Computed values

Calculations on a Zn-for-Cu substitution in Cs₄Cu₂SbBi [Amm2] (12.5% Zn doping) with N12 (remark: doubtful) yield a total spin moment per cell of 0.001 Bohr magnetons and a max. atomic spin moment m_s of 0.000 Bohr magnetons.

Calculations on the (110) surface of Tl4ZrTe4 [C2/m] (12.1 Å film) with DFT-PBEsol yield a CBM depth below vacuum of 3.93 eV.

With PET-OMat-S (machine-learned potential), we obtain for Zr4OsRu3Fe4Sn4 [P-43m] a modulus of rigidity (Hill average) of 93.01 GPa, a VRH Young's modulus of 235.8 GPa, an elastic modulus C11 of 291.5 GPa, an elastic modulus C12 of 108.2 GPa, an elastic modulus C44 of 93.93 GPa and a maximum zone-centre phonon frequency ω_max of the modelled cell of 254.8 1/cm.

With DFT-PBEsol, we obtain for a (110) thin film of GaNi₂Mg (≈8 Å thick, Ga → Sn substitution at the outermost Ga sites) a mean NN distance of 2.475 angstrom, a thickness between the outermost atoms of 7.156 angstrom and a nearest-neighbour distance from a substitution site to the rest of the slab of 2.539 angstrom.